{"compound": "the reaction CH3CH2I* → CH3CHI* + H* on Ru(0001) precovered with 5.9 Cl per nm²", "system": "1.02 nm² cell", "method": "r2SCAN+rVV10//rev-vdW-DF2", "remark": "the same calculation in rev-vdW-DF2 missed its lab check on clean surfaces' barriers; the barrier may be too high, as the path starts above the reactants' lowest state; any barrier to entering the layer is left out", "TS energy vs. gas-phase reactant [eV]": -0.35}
{"compound": "the reaction N2H4* → 2 NH2* on Ir(211) precovered with 1.6 acac per nm²", "system": "1.82 nm² cell, acac: acetylacetonate", "method": "RPBE//rev-vdW-DF2", "remark": "the layer has a lower arrangement that the search missed; the layer rearranges into a higher form than its reference, and a lower one may exist; the search may have missed a lower arrangement of the layer; any barrier to entering the layer is left out", "TS energy vs. gas-phase reactant [eV]": -1.22}
{"compound": "reaction chd* → cyclo[CH2CHCHCHCHCH]* + H* on Rh(111) precovered with 1.3 hfac per nm²", "system": "1.57 nm² cell, chd: 1,3-cyclohexadiene, hfac: hexafluoroacetylacetonate", "method": "RPBE//rev-vdW-DF2", "remark": "any barrier to entering the layer is left out", "TS energy vs. gas-phase reactant [eV]": -0.44}
{"compound": "(CH3)3CNH2(ads) → CH3C(CH2)(CH3)NH2(ads) + H(ads) on Mo(110) at a CO precoverage of 10.7 nm⁻²", "system": "slab cell with a surface area of 1.12 nm²", "method": "r2SCAN+rVV10//rev-vdW-DF2", "remark": "the same calculation in rev-vdW-DF2 missed its lab check on clean surfaces' barriers; any barrier to entering the layer is left out", "TS energy vs. gas-phase reactant [eV]": -0.13}